DFT results

[LAK] ZnNa2Si2O6 (space group Fdd2): computed widest band gap in the vicinity of the Fermi level = 4.528 eV, computed gap between the highest occupied and lowest unoccupied levels = 4.528 eV
[DFT (PBEsol)] Ti-W-Ir compound Ti3WIr2, (110)-oriented film, thickness ≈ 9 Å, indexed as {110} in the underlying cubic cell: near-Fermi-level density of states (DOS, window half-width ≈ 0.2 eV) = 0.919 states/eV per atom